low-density a-InGaZnO4 (ρ = 4.75 g/cm³), O atom (bonded to 1 In, 1 Ga and 1 Zn; 3.22 Å from the defect) at an O vacancy holding two H (charge 0; as two H on metals; the missing O was bonded to 2 In and 1 Ga; nearest metals Ga at 1.7 Å, In at 2.0 Å, In at 2.4 Å, Ga at 3.3 Å and Zn at 3.8 Å) by HSE06 on r²SCAN geometries (remark: such values missed their lab check; a learned potential made the glass) -> ¹⁷O quadrupole coupling constant (C_Q) 4.83 MHz